With rev-vdW-DF2, we obtain for Pb4Sn4Te5Se3 (space group Cm, No. 8) a mean electron effective mass of 0.20 m_e.

Calculations on the (110) facet of NbMnIrAl (space group F-43m, No. 216) (6.4 Å film) with PBEsol+DMFT yield a theoretical band gap of 0.00 eV.

Calculations on the (010) facet of In3Ga2P2As3 (space group Cm, No. 8) (4.1 Å film) with hybrid DFT (HSE06) yield an ionization energy of 5.70 eV.

With OFR2, we obtain for a substitutional Zr impurity at the Hf site (7-fold site) in Hf5AgSn3 (space group P6_3/mcm, No. 193) (1 in 20) (remark: doubtful: it includes the strain energy of another functional's geometry) a substitution energy of -0.34 eV.